DFT results

At the rev-vdW-DF2 level, an I(Se) center (site 4 of 4) in trigonal Hf₂ZrSe₄Te₂ (P3m1, No. 156) (1/16 substitution) shows a substitution energy of 0.39 eV.